Calculated properties

According to BEEF-vdW, hexagonal ordered ScTe0.5S0.5 in P63/mmc, no. 194 (lattice parameters set to Y2TeS values) has a density of states within about 0.2 eV of the Fermi level of 0.513 states/eV per atom.

According to r²SCAN, tetragonal TiVRu2Si4 in P4/mmm, no. 123 (lattice parameters set to TiVNi2Si4 values) has a density of states within about 0.2 eV of the Fermi level of 0.589 states/eV per atom, a spin polarisation near the Fermi level of 10.43 % and a largest spin moment on one atom of 1.036 μB.

At the r²SCAN level, orthorhombic MgCuO2 in Cmme, no. 67 (ε = +3% along [010], all other strain components zero) shows a density of states within about 0.2 eV of the Fermi level of 0.259 states/eV per atom, an energy relative to the unstrained cell of 7.694 meV/atom and a uniaxial stress, positive in tension of 8.191 GPa.

At the HSE level, Hf2Mn3Ga in R-3m (+0.5% biaxial strain in the (0001) plane) shows a density of states within about 0.2 eV of the Fermi level of 0.466 states/eV per atom, an energy relative to the unstrained cell of 0.875 meV/atom and a mean in-plane stress, positive in tension of 1.979 GPa.

According to PBEsol+U, hexagonal YIr in P63/mmc, no. 194 (lattice parameters set to LaIr values) (remark: doubtful) has a density of states within about 0.2 eV of the Fermi level of 0.959 states/eV per atom.

At the LDA level, rhombohedral Pd4Cu3 in R3, no. 146 shows a density of states within about 0.2 eV of the Fermi level of 0.828 states/eV per atom.

At the WC level, cubic YAuAgMg in F-43m, no. 216 shows a density of states within about 0.2 eV of the Fermi level of 0.635 states/eV per atom and a mean Fermi velocity of 5.821 10⁵ m/s.

At the optB88-vdW level, TiWP2 in P-3m1 shows a density of states within about 0.2 eV of the Fermi level of 0.474 states/eV per atom and a mean Fermi velocity of 3.128 10⁵ m/s.

At the MS2 level, Sc2RuCo in Fm-3m shows a density of states within about 0.2 eV of the Fermi level of 0.537 states/eV per atom and a mean Fermi velocity of 5.891 10⁵ m/s.

According to GGA-PBEsol, Pt7Ni in Fm-3m (remark: doubtful) has a density of states within about 0.2 eV of the Fermi level of 1.668 states/eV per atom.

At the GGA-PBEsol level, rhombohedral LaAuCuGa in R3m, no. 160 (lattice parameters set to LaNiCuGa values) shows a density of states within about 0.2 eV of the Fermi level of 0.666 states/eV per atom, a mean Fermi velocity of 4.078 10⁵ m/s, a Drude plasma energy (mean over directions) of 4.706 eV, a Drude plasma energy (in the basal plane) of 5.324 eV, a Drude plasma energy (along c) of 3.121 eV and a resistivity times mean free path, ρλ (mean over directions) of 12.01 10⁻¹⁶ Ω m².

At the HSE level, TiWMoIr in F-43m shows a density of states within about 0.2 eV of the Fermi level of 0.536 states/eV per atom and a mean Fermi velocity of 4.367 10⁵ m/s.

At the PBEsol+SOC level, trigonal SrScAu2Ga2 in P-3m1, no. 164 shows a density of states within about 0.2 eV of the Fermi level of 0.467 states/eV per atom.

At the LDA level, orthorhombic ordered ScAs0.75Sb0.25 in Cmmm, no. 65 shows a density of states within about 0.2 eV of the Fermi level of 0.157 states/eV per atom.

According to WC, rhombohedral LaPd2Sn in R-3m, no. 166 has a density of states within about 0.2 eV of the Fermi level of 0.697 states/eV per atom and a mean Fermi velocity of 4.882 10⁵ m/s.

According to HISS, Ba2AlSi3 in Imm2 (on the lattice of Ca2AlSi3) has a density of states within about 0.2 eV of the Fermi level of 0.313 states/eV per atom.